## isolated slab with 6 metal-atom layers built from bulk ferroelectric Pca21 HfO2 in the (001) orientation, polar axis c, with 2 H2O taken up on each face per 26 Å² cell, faces named by its polarization as cut
one-shot HSE06 on r2SCAN+rVV10 orbitals and geometries results
remark: not checked against measurements; the film left that phase as it relaxed, and what it became depends on the search
slab energy in excess of the bulk crystal and free H2O at 0 K, divided by the total area of both surfaces: -0.091 J m⁻²
energy with respect to the bulk monoclinic (P21/c) phase and isolated H2O at 0 K: 47.0 meV per cation

## unsupported 6-cation-layer Hf0.5Zr0.5O2 (100) slab cleaved from the centrosymmetric orthorhombic Pbcn phase, indexed on a 4.9 × 5.7 × 5.2 Å cell, Hf and Zr in alternate planes, at -3% biaxial strain, bare
r2SCAN on r2SCAN+rVV10 geometries results
remark: not checked against measurements; the film left that phase as it relaxed, and what it became depends on the search
slab excess energy over the equally strained bulk, divided by the combined area of both faces: 1.462 J m⁻²
total energy minus that of the strain-free bulk P21/c structure: 570.9 meV per cation
abs. face-to-face vacuum-level offset: 0.00 eV

## isolated slab with 4 metal-atom layers built from bulk ferroelectric Pca21 ZrO2 in the (011) orientation, polar axis c, 1×2 cell, with 1 × (O²⁻ added on the positive face and O²⁻ taken off on the negative face) per 76 Å² cell, faces named by its polarization as cut
one-shot HSE06 on r2SCAN+rVV10 orbitals and geometries results
remark: not checked against measurements; the film left that phase as it relaxed, and what it became depends on the search
slab energy in excess of the bulk crystal divided by the total area of both surfaces: 1.302 J m⁻²
ΔE vs. bulk monoclinic (P21/c): 831.0 meV per cation